DFT results

Q: What does PBEsol on HSE06 geometries give for the (Fe_Ga–Li_Ga) defect complex in GaN (gallium mononitride) (charge 0, spin 5/2, about C1 symmetry, nucleus: N with 1 Fe at 1.85 Å, 2 Ga at 1.95 to 1.96 Å and 1 Li at 2.15 Å, 1.85 Å from the atom with the most spin) (remark: the ground state is unsure; may be spin-contaminated; not a gapped ground state in this method)?
A: The ¹⁴N Fermi contact hyperfine constant is 3.73 MHz, the dipolar hyperfine coupling T of ¹⁴N (A∥ = A_iso + 2T) is -1.97 MHz, the quadrupolar coupling constant CQ for nitrogen-14 is 1.56 MHz and the Voronoi spin population of the atom is 0.101 electrons.